First-principles data

Mn substituting for Co in SrVCoP2 [I-4m2] (1 in 5) was studied in r²SCAN+rVV10, where its density of states within about 0.4 eV of the Fermi level equals 0.594 states/eV per atom, its spin polarisation near the Fermi level equals -6.21 %, its net spin moment of the cell equals 12.96 μB and its largest spin moment on one atom equals 3.204 μB. Within r2SCAN, Sb_{Ir} in Ir1 La1 N1 Si1 [P4/nmm, no. 129] (1 in 8) is found to have a substitution energy of 4.01 eV.